[PET-OMat-S (machine-learned potential)] Hf-W-Au compound Hf2WAu (P4/mmm): lowest optical phonon at the zone centre (negative if imaginary) = 86.75 cm⁻¹
[r²SCAN] GaIn2SbAs2 (Imm2): lowest optical phonon at the zone centre (negative if imaginary) = 55.47 cm⁻¹, mean lattice thermal conductivity at 300 K = 15.83 W/(m K), mean lattice thermal conductivity at 300 K with a single isotope of each element = 15.92 W/(m K)
[LDA] LiCuSc2Se4 (lithium copper scandium selenide) (I-42m): lowest optical phonon at the zone centre (negative if imaginary) = 49.60 cm⁻¹
[GGA-PBEsol] AlGa3Sb2As2 (Fmm2): lowest optical phonon at the zone centre (negative if imaginary) = 61.76 cm⁻¹
[GGA-PBEsol] B5N4Sb (Imm2), on the lattice of B5N4As: lowest optical phonon at the zone centre (negative if imaginary) = 170.1 cm⁻¹
[GGA-PBEsol] BeCu2SnSeS3 (P1), at 10 GPa: lowest optical phonon at the zone centre (negative if imaginary) = 57.24 cm⁻¹
[r²SCAN] Hf-Zr-Mo-Ni compound HfZrMoNi (P4mm): lowest optical phonon at the zone centre (negative if imaginary) = 78.39 cm⁻¹
[PET-OMat-S (machine-learned potential)] In4GaAs2P3 (R3m): lowest optical phonon at the zone centre (negative if imaginary) = 34.70 cm⁻¹, mean lattice thermal conductivity at 300 K = 15.16 W/(m K), lattice thermal conductivity across the c axis at 300 K = 16.98 W/(m K), lattice thermal conductivity along the c axis at 300 K = 11.54 W/(m K), mean lattice thermal conductivity at 300 K with a single isotope of each element = 15.22 W/(m K)
[r²SCAN] AlAgSiO4 (I-4): lowest optical phonon at the zone centre (negative if imaginary) = 75.26 cm⁻¹, mean lattice thermal conductivity at 300 K = 3.773 W/(m K), lattice thermal conductivity across the c axis at 300 K = 3.906 W/(m K), lattice thermal conductivity along the c axis at 300 K = 3.506 W/(m K), mean lattice thermal conductivity at 300 K with a single isotope of each element = 3.780 W/(m K)
[r²SCAN+D4] Ga2SiS (I-42d), -1% uniaxial strain along [100]: lowest optical phonon at the zone centre (negative if imaginary) = 84.14 cm⁻¹, mean electronic relative permittivity = 10.17, long-wavelength refractive index (mean over directions) = 3.189
[HSE] Cd3In2GaP3Se3 (Cm), +1.6% biaxial strain in the (010) plane, other dimensions held: lowest optical phonon at the zone centre (negative if imaginary) = 50.85 cm⁻¹
[SevenNet-0 (machine-learned potential)] V-Al-Mo compound V4AlMo3 (Fmmm): lowest optical phonon at the zone centre (negative if imaginary) = 30.64 cm⁻¹
[GGA-PBEsol] Be2CuGaTe4 (beryllium copper gallium telluride) (I-42m): lowest optical phonon at the zone centre (negative if imaginary) = 73.26 cm⁻¹, mean electronic relative permittivity = 9.911, long-wavelength refractive index (mean over directions) = 3.148
[r²SCAN] Hf2NbV5S12 (hafnium niobium vanadium sulfide) (P1): lowest optical phonon at the zone centre (negative if imaginary) = 67.84 cm⁻¹
[GGA-PBEsol] K2Cd2OSe2 (C2/m), -1.5% biaxial strain in the (010) plane: lowest optical phonon at the zone centre (negative if imaginary) = 63.54 cm⁻¹
[EAM (force field)] W3Ta8Mo (Immm): lowest optical phonon at the zone centre (negative if imaginary) = 73.55 cm⁻¹